Formula	Symmetry	Functional	Spectral bandwidth of optical hyperbolicity [eV]	Smallest principal plasma frequency ħω_p [eV]	Second-highest principal plasma energy divided by the highest	Difference in %R between polarizations (λ = 633 nm) [points]	Imaginary part of the interband dielectric function averaged over 800–2500 nm
Sr₄TiNb₃O₁₂	Im3̄m, No. 229	r²SCAN	0.00	4.18	1	0	0.5